Calculated properties

AlPt2Ge (P2_1/c) / DFT-PBEsol / shear modulus 62 GPa / Young's modulus 165 GPa